{"formula": "elementary step AlH(N(CH3)3)* → AlH* + N(CH3)3* over the Al/Sc-terminated Al3Sc(111) slab", "xc": "rev-vdW-DF2", "stretched Al-N bond length in the TS geometry (bond breaking) [Å]": 3.19, "ν_imag of the transition state (magnitude, slab frozen) [1/cm]": 75, "zero-point vibrational energy correction to the forward reaction barrier [eV]": -0.07}
{"formula": "reaction Al(N(CH3)2)2(iPr-amd)* → Al(N(CH3)2)2* + iPr-amd* on Al-terminated θ-CuAl2(001)", "case": "iPr-amd: N,N'-diisopropylacetamidinate", "xc": "rev-vdW-DF2", "remark": "the surface itself rearranges; a much lower path may exist; DFT didn't follow the whole path", "stretched Al-N bond length in the TS geometry (bond breaking) [Å]": 2.91, "ν_imag of the transition state (magnitude, slab frozen) [1/cm]": 51, "net charge on the adsorbate at the saddle point (Bader partitioning) [e]": -0.82, "zero-point vibrational energy correction to the forward reaction barrier [eV]": -0.09}
{"formula": "Al(N(CH3)3)* → Al* + N(CH3)3* on Al/Ni-terminated NiAl(110)", "xc": "rev-vdW-DF2", "stretched Al-N bond length in the TS geometry (bond breaking) [Å]": 3.51, "ν_imag of the transition state (magnitude, slab frozen) [1/cm]": 52, "net charge on the adsorbate at the saddle point (Bader partitioning) [e]": 0.67, "zero-point vibrational energy correction to the forward reaction barrier [eV]": -0.08}
{"formula": "reaction Al(CH3CH(CH2)CH3)2(N(CH3)2)* → Al(CH3CH(CH2)CH3)2* + N(CH3)2* on Al-terminated Al3Ta(110)", "xc": "rev-vdW-DF2", "stretched Al-N bond length in the TS geometry (bond breaking) [Å]": 3.01, "ν_imag of the transition state (magnitude, slab frozen) [1/cm]": 163, "net charge on the adsorbate at the saddle point (Bader partitioning) [e]": -1.21, "zero-point vibrational energy correction to the forward reaction barrier [eV]": -0.04}
{"formula": "reaction Al(N(CH3)2)3F* → Al(N(CH3)2)2F* + N(CH3)2* on Al-terminated γ-TiAl(110)", "xc": "rev-vdW-DF2", "stretched Al-N bond length in the TS geometry (bond breaking) [Å]": 2.83, "ν_imag of the transition state (magnitude, slab frozen) [1/cm]": 93, "net charge on the adsorbate at the saddle point (Bader partitioning) [e]": -1.57, "zero-point vibrational energy correction to the forward reaction barrier [eV]": -0.07}